{"compound": "dissociative ionization of gaseous SiFBr2 into SiFBr + Br⁺ + 2 e⁻ by electron impact", "method": "ωB97M-V//ωB97X-D3(BJ)", "remark": "not checked against measurements", "thermodynamic threshold (T = 0 K) [eV]": 13.58}
{"compound": "interstitial Ge in amorphous Si3N4", "system": "mean of per-cell minimum-energy sites", "method": "r²SCAN+rVV10 on r²SCAN geometries", "remark": "not checked against measurements; a learned potential made the glass; the guest binds to a flaw of the glass in some cells", "transition level (2+/0) above Ev [eV]": 1.24}
{"compound": "glassy InGaZnO4", "system": "O atom (bonded to 1 In and 3 Ga; 2.49 Å from the defect) at interstitial H (charge +1; as a hydroxyl; nearest metals Ga at 2.5 Å, Zn at 2.5 Å, Zn at 2.7 Å, Ga at 2.7 Å and Ga at 2.8 Å)", "method": "DFT (r2SCAN)", "remark": "such values missed their lab check; a learned potential made the glass; includes a lasting rearrangement of the glass", "C_Q (e²qQ/h) of ¹⁷O [MHz]": -3.00, "quadrupolar asymmetry parameter ηQ": 0.43}
{"compound": "rutile MgF2", "space_group": "P42/mnm", "system": "La on Mg's site", "method": "hybrid DFT (HSE06)", "remark": "this charge state isn't settled", "nearest-neighbour La–F distance, charge state +1 [Å]": 2.25, "Δr(La) from the lattice site, q = +1 [Å]": 0.30, "nearest-neighbour La–F distance, charge state 0 [Å]": 2.27, "Δr(La) from the lattice site, q = 0 [Å]": 0.02}
{"compound": "amorphous oxide with a metal composition of In:Ga:Zn = 5:1:6", "system": "O atom (bonded to 2 In and 2 Zn; 3.05 Å from the defect) at interstitial H (charge -1; as H on metal; nearest metals Zn at 1.7 Å, Zn at 1.8 Å, Zn at 2.7 Å, Zn at 3.1 Å and Zn at 3.2 Å)", "method": "DFT (r2SCAN)", "remark": "such values missed their lab check; a learned potential made the glass; usually not the lowest form at this charge", "C_Q (e²qQ/h) of ¹⁷O [MHz]": -2.32, "quadrupolar asymmetry parameter ηQ": 0.16}
{"compound": "clean (0001) surface of β-Si3N4", "system": "F atom (in F4W; bonded to W; one of 3 alike) of reacted WF6 (split into F4W (on N and Si) and 2 × F (on Si)), at a coverage of 0.67/nm²", "method": "HSE06 ΔSCF on r²SCAN+rVV10 geometries", "remark": "not checked against measurements; the surface is metastable, as it has a lower form; other products may be lower; less sure, as electrons probably drifted into a level that the hole pulls down", "F 1s XPS chemical shift referenced to the F atom bonded to W in the free WF6 molecule [eV]": -1.22}
{"compound": "AlH2(iPr-amd) adsorbed on Al/Co-terminated CoAl(110)", "system": "iPr-amd: N,N'-diisopropylacetamidinate", "method": "rev-vdW-DF2", "longest intra-adsorbate C-N bond length [Å]": 1.46, "Al–H bond distance in the adsorbate [Å]": 1.94}
{"compound": "initially bare m-HfO2(-111) after substitution of 3.1 O/nm² by 2 Br per O removed", "system": "1.31 nm^2 surface supercell", "method": "r²SCAN+rVV10", "ΔV_vac relative to the unmodified surface, referenced to the bulk-like potential in the slab interior [eV]": 1.12}